Computed values

formula	space group	theory	lowest optical phonon frequency at Γ (imaginary shown as negative) [cm⁻¹]
Hf3TiGe2	Fmm2	PET-OMat-S (machine-learned potential)	92.91